| Crystal | Space group | Case | Theory | ΔHf [eV atom⁻¹] | observed |
|---|---|---|---|---|---|
| Tl2AgAsS4 | Fddd | - | r2SCAN+rVV10 | -0.26 | - |
| Ir2MnAl | P4/mmm | - | r2SCAN | -0.74 | - |
| EuCO3 | R3m | - | r2SCAN | -2.36 | - |
| CuFeS2 | I-42d | - | r2SCANh | -0.60 | formation enthalpy = -190.4 kJ/mol (tetragonal, 298 K) |
| Ti4SnB4S | P-6m2 | - | r2SCAN | -1.06 | - |
| PHSF2 | P21/c | - | r2SCAN+D4 | -1.46 | - |
| CsMoBr3 | I4/mcm | - | r2SCAN+U+rVV10 | -1.23 | - |
| NaLiCu2Te2 | P4/nmm | - | HSE06 | -0.67 | - |
| CaCu2Si2 | I4/mmm | no spin | r2SCAN | -0.43 | - |
| Ba2RuO3I | P4/nmm | - | r2SCAN+rVV10 | -2.07 | - |
| Rb2NiBr6 | Fm-3m | - | r2SCAN+rVV10 | -1.13 | - |
| SmS | Fm-3m | no spin | PBE | -2.03 | SmS (cubic, Fm-3m): formation enthalpy = -2.234 eV/atom (298 K) |
| ThCoAl | P-62m | - | r2SCAN | -0.41 | - |
| NaBeAs | P63/mmc | - | r2SCAN | -0.53 | - |
| CaEuTe2 | Pnma | - | PBE | -1.65 | - |
| K5As2O4(N3)3 | P1 | - | LDA | -0.90 | - |